Simulation summary

Cu<sub>2</sub>AgLa<sub>8</sub> (No. 12), (010) face, film 7.7 angstroms in thickness / HISS (remark: doubtful: it includes the strain energy of another functional's geometry) / surface formation energy: 0.80 J/m2
CuSrGe (No. 194), (11-20) face, film 6.2 angstroms in thickness / r2SCAN+SOC / workfunction: 3.17 eV
AgLaSrSTe<sub>2</sub> (No. 63) / DFT-PBEsol / volume per atom: 28.2 Å^3/atom
Na4InBr5 (I4/m), (100) surface, 19.2 Å film / DFT-PBEsol / surface formation energy: 0.17 J/m2
TaRuSi (P21/m) / vdW-DF2 (remark: doubtful: it includes the strain energy of another functional's geometry) / E<sub>form</sub>: -0.34 eV/atom
Ni<sub>2</sub>MoTi<sub>3</sub> (No. 123), neutral vacant titanium site (Va<sub>Ti</sub>) (next to 4 Mo, 4 Ni and 6 Ti), supercell size: 24 atoms / BLYP / average DOS within approximately ±0.4 eV of the Fermi level: 1.118 states/eV per atom
Fe<sub>5</sub>Si (No. 65), (010) face, film 5.9 angstroms in thickness / DFT-r2SCAN / average DOS within approximately ±0.2 eV of the Fermi level: 0.718 states/eV per atom / spin polarization around the Fermi energy: -46.20 % / maximum spin magnetic moment on a single atom: 2.943 μ_B
NiPdPt<sub>2</sub>Fe<sub>2</sub> (No. 8) / DFT-PBEsol / E<sub>form</sub>: -0.14 eV/atom
ZnCoTi<sub>2</sub> (No. 123), (110) face, film 10.6 angstroms in thickness / r2SCAN+rVV10 / total magnetic moment per atom: 0.22 μB/atom
SrCa2O3 (P-3m1), (10-10) surface, 6.0 Å film / sX-LDA / calculated minimum direct energy gap: 1.524 eV
Hg<sub>2</sub>SiS<sub>4</sub> (No. 82), neutral sulfur on the mercury site (S<sub>Hg</sub>) (site 2 of 2), 35-atom cell, chemical potentials of the pure elements / DFT-r2SCAN (remark: doubtful: it includes the strain energy of another functional's geometry) / defect formation energy: 1.97 eV
Sn<sub>4</sub>La<sub>3</sub>Ca<sub>3</sub> (No. 38), zirconium-on-lanthanum substitution (Zr<sub>La</sub>) (site 1 of 2), on 1 of 9 sublattice sites / AM05 (remark: doubtful: it includes the strain energy of another functional's geometry) / substitution energy E<sub>sub</sub>: 1.37 eV
Mg2Pd4In3 (P-3m1), (11-20) surface, 6.8 Å film / vdW-DF2 / average DOS within approximately ±0.2 eV of the Fermi level: 0.413 states/eV per atom
cubic perovskite SrSiO<sub>3</sub>, molybdenum-on-silicon substitution (Mo<sub>Si</sub>), on 1 of 8 sublattice sites / mBEEF (remark: doubtful: differences from other cells or methods may come from unequal k-meshes, smearings or other settings) / maximum spin magnetic moment on a single atom: 1.658 μ_B
TaMoCo5Al (Amm2) / DFT-r2SCAN / volume per atom: 11.9 Å^3/atom
Mn<sub>2</sub>MgF<sub>6</sub> (No. 148), (0001) face, film 5.1 angstroms in thickness / r2SCAN+rVV10 / surface formation energy: 0.15 J/m2
Al<sub>8</sub>Mn<sub>4</sub>Ca (No. 71), neutral vacant aluminum site (Va<sub>Al</sub>) (14-fold site), 26-atom cell, chemical potentials of the pure elements / MACE-MPA-0 (machine-learned potential) / defect formation energy: 1.99 eV
AuNi<sub>3</sub>O (No. 221), chlorine-on-oxygen substitution (Cl<sub>O</sub>), on 1 of 7 sublattice sites / DFT-r2SCAN / average DOS within approximately ±0.4 eV of the Fermi level: 1.191 states/eV per atom
Ga<sub>2</sub>Pt<sub>2</sub>Ba, thin film exposing the (100) face, thickness ~9 Å, Sn replacing the outermost Ga atoms / MS-B86bl / workfunction: 3.25 eV
CuCaF<sub>5</sub> (No. 15), oxygen-on-fluorine substitution (O<sub>F</sub>) (site 1 of 3), 10% O-doped / r2SCAN+D3(BJ)-ATM (remark: not the ground state; doubtful: the run may have ended in a false, metastable or unconverged electronic or spin state) / total spin moment m<sub>s</sub> of the cell: 3 μ_B / maximum spin magnetic moment on a single atom: 1.226 μ_B
AlSrSiN<sub>3</sub> (No. 4), neutral vacant silicon site (Va<sub>Si</sub>), 48-atom cell, chemical potentials of the pure elements / DFT-PBEsol / defect formation energy: 11.07 eV
CsCl-type RuTi, nickel-on-ruthenium substitution (Ni<sub>Ru</sub>), on 1 of 16 sublattice sites / DFT-HSE06 / average DOS within approximately ±0.4 eV of the Fermi level: 0.290 states/eV per atom
Zn<sub>6</sub>Zr<sub>5</sub>Y (No. 71) / HISS / calculated VBM–CBM gap: 0.00 eV
ordered Sr<sub>0.5</sub>Ca<sub>0.5</sub>ZrO<sub>3</sub> (No. 31) / DD-r2SCANH / calculated VBM–CBM gap: 6.34 eV
ordered VPtS<sub>0.5</sub>Se<sub>3.5</sub> (No. 6), tellurium-on-selenium substitution (Te<sub>Se</sub>) (site 2 of 7), on 1 of 14 sublattice sites / r2SCAN+D3(BJ) / substitution energy E<sub>sub</sub>: 0.51 eV
W<sub>2</sub>NbC<sub>3</sub> (No. 187), sulfur-on-carbon substitution (S<sub>C</sub>) (next to 6 W), on 1 of 12 sublattice sites / optB88-vdW (remark: doubtful: it includes the strain energy of another functional's geometry) / substitution energy E<sub>sub</sub>: 0.02 eV
NbCoCuIn (F-43m) / HISS+SOC / calculated VBM–CBM gap: 0.23 eV
CrN (I4/m), (110) surface, 15.9 Å film / DFT-r2SCAN / surface formation energy: 1.38 J/m2
Mn<sub>3</sub>Rb<sub>2</sub>S<sub>4</sub> (No. 72), neutral vacant manganese site (Va<sub>Mn</sub>) (site 2 of 2), supercell size: 36 atoms / DFT-HSE06 (remark: not the ground state) / calculated largest gap near E<sub>F</sub>: 2.153 eV / total spin moment m<sub>s</sub> of the cell: 53 μ_B / maximum spin magnetic moment on a single atom: 4.444 μ_B
LaCO (No. 12) / DD-RSH-CAM / calculated largest gap near E<sub>F</sub>: 5.587 eV / calculated gap between the highest occupied and lowest unoccupied levels: 5.587 eV
Cu<sub>8</sub>Au<sub>2</sub>Si (No. 12) / DFT-PBEsol / θ<sub>D</sub>^el: 272.2 K
Ag<sub>2</sub>RhMg<sub>3</sub> (No. 164), (10-10) face, film 11.8 angstroms in thickness / mTASK / workfunction: 3.16 eV